First-principles data

| Formula | Symmetry | Case | Theory | Result |
|---|---|---|---|---|
| BiFeInTe4 | Pc | - | r2SCAN+rVV10 | volume 32.3 Å³/atom |
| CoZnSe2 (1 1 4) surface | P-4m2 | - | r2SCAN+rVV10 | surface energy 0.72 J/m2 |
| Pt2ZrYGeAs | P21/m | - | a learned potential, on a structure that the potential relaxed and DFT didn't | volume by a learned potential, on a structure that it relaxed and DFT didn't 17.65 Å³ per atom; formation energy by a learned potential, on a structure that it relaxed and DFT didn't -1.141 eV per atom; energy above rivals by a learned potential, on a structure that it relaxed and DFT didn't 93 meV per atom |
| SnMgY2O6 | P21/c | - | the Bethe-Salpeter equation (on r2SCAN's bands) | binding energy of the lowest singlet exciton by the Bethe-Salpeter equation 0.373 eV; height of the first bright exciton above the lowest singlet 0.000 meV; separation of the lowest singlet from the first that isn't dark 0.000 meV; total oscillator strength of the first bright exciton 1.00 per nm³; best-polarised oscillator strength of the first bright exciton 3.0 per nm³; height of the lowest singlet exciton above the lowest triplet 106.8 meV |
| TiAl2AuS5 | Pm | - | r2SCAN+rVV10 | formation energy -1.09 eV/atom |
| Sn5C | P-1 | - | DFT-r2SCAN | calculated band gap 0.00 eV |
| RhFeLa2Te6 | P21/c | - | r2SCAN+rVV10 | formation energy -1.04 eV/atom |
| CuTl3TeSe | I213 | - | HSE06+D3 | formation energy -0.10 eV/atom |
| GaBiBa2O6 | Fm-3m | - | DFT-r2SCAN | volume 13.9 Å³/atom |
| In2GeO2 | Cmcm | - | DFT-r2SCAN | density 5.74 g/cm³; energy above competing phases 11 meV/atom; cohesive energy 4.10 eV/atom |
| Ni3Cu2S4 | P-1 | - | r2SCAN+rVV10 | magnetic moment 0.00 μB/atom |
| MnTeCl6 | Pnn2 | - | a test of r2SCAN+rVV10's magnetic order (no splitting calculated) | mean altermagnetic splitting in HSE06 0.000 eV |
| PtPdNi4 | Amm2 | - | DFT-r2SCAN | magnetic moment 0.67 μB/atom |
| PdGeAs2 | Pbcn | - | r2SCAN+rVV10 | magnetic moment 0.00 μB/atom |
| MgMn2Rh2P4 | P21/c | - | DFT-r2SCAN | formation energy -0.64 eV/atom |
| Cr2CoCuTe6 | R3m | - | r2SCAN+rVV10 | density 6.85 g/cm³; energy above competing phases 30 meV/atom; cohesive energy 3.47 eV/atom; states at Fermi level 0.38 per eV per atom |
| Ti3Se4 (11-20) surface | P63/m | - | DFT-r2SCAN | work function 4.63 eV |
| Mn3PdP4 | P21/m | - | DFT-r2SCAN | bulk modulus 117 GPa |
| Ti5Ge | P21/m | - | DFT-r2SCAN | magnetic moment 0.00 μB/atom |
| V5Ni3Te8 | Pm | - | r2SCAN+rVV10 | formation energy -0.38 eV/atom |
| SrNbVO6 | P212121 | - | DFT-r2SCAN | density 4.81 g/cm³; energy above competing phases 38 meV/atom; cohesive energy 6.27 eV/atom |
| CaNbO2N | Pmc21 | - | G0W0@r2SCAN | calculated excess of the least direct gap over the band gap by G0W0, before the exciton 0.00 eV |
| manganese(VI) oxide (MnO3) | Pm-3m | - | DFT-r2SCAN | magnetic moment 0.00 μB/atom |
| Si2O3F2 | P6mm | - | DFT-r2SCAN | magnetic moment 0.00 μB/atom |
| Cs2HgTe2O6 | C2/m | - | DFT-HSE06 | calculated least direct gap 4.32 eV; calculated band gap with spin-orbit coupling 4.17 eV |
| RuBiO5 | P-1 | - | r2SCAN+rVV10 | density 7.08 g/cm³; energy above competing phases 25 meV/atom; cohesive energy 4.41 eV/atom |
| ReCu6Cs8F18 | Fm-3m | - | r2SCAN+U | volume 53.0 Å³/atom |
| HfTiCr3As5 | R3m | - | DFT-r2SCAN | density 7.18 g/cm³; energy above competing phases -1 meV/atom; cohesive energy 4.27 eV/atom; states at Fermi level 0.29 per eV per atom |
| GaNiFe2 | P4/nmm | - | r2SCAN with spin-orbit coupling in second variation | orbital moment of the most magnetic atom in r2SCAN 0.042 μB |
| Zr2SbP | P63/mmc | (10-10) surface | DFT-r2SCAN | surface energy 1.24 J/m2 |
| Al2Mo3C (3 1 0) surface | P4132 | - | DFT-r2SCAN | surface energy 2.38 J/m2 |
| damiaoite (In2Pt) | - | - | the RPA on formation and cohesion (on r2SCAN's orbitals) | cohesive energy by the RPA 4.05 eV per atom |